DFT results

| crystal | system | functional | remark | result |
|---|---|---|---|---|
| Si(111) slab with every first-layer Si singly terminated by Cl | surface Si atom (bonded to 3 Si, and to C of the adsorbate; 2.0 Å below the adsorbate-free surface's top heavy atom) beside reacted CF2 (turned into CClF2 (with Cl from the slab, on Si)), surface coverage 0.87 nm⁻² | PBEsol ΔSCF on r²SCAN+rVV10 geometries | other products may be lower | Si 2p3/2 BE (vs. E_vac of the adsorbate-free surface, one-point calibration to experiment) 105.40 eV; Si 2p3/2 BE shift from the substrate signal 0.26 eV |
| H-terminated Si₀.₅Ge₀.₅(100)-(2×1) (one H per dimer atom) | surface Si atom (bonded to 2 Si and Ge, and to Sn of the adsorbate; 0.1 Å below the adsorbate-free surface's top heavy atom) beside the adsorbed product of the step Si-H* + Sn(NMe2)4 → Si-Sn(NMe2)3* + HNMe2, surface coverage 0.82 nm⁻² | r²SCAN ΔSCF on r²SCAN+rVV10 geometries | its lab check passed, but had no case like this; one random arrangement of the alloy; the product may have lower forms | Si 2p3/2 BE (vs. E_vac of the adsorbate-free surface, one-point calibration to experiment) 104.01 eV; Si 2p3/2 BE shift from the substrate signal 0.05 eV; ΔBE_initial(Si 2p3/2) vs. substrate peak 0.02 eV; Si 2p3/2 final-state shift vs. the substrate line 0.03 eV |